Q: What does rVV10 give for N substituting for O (site 2 of 3) in MoO3-II (P21/m) (1 in 24)?
A: The energy of substitution is 4.49 eV.

Q: What does MACE-MPA-0+D3(BJ) (machine-learned potential) give for BiSb3SeTe5 (Cm)?
A: The min. optical phonon freq. at Γ (imag. as negative) is 41.68 cm⁻¹.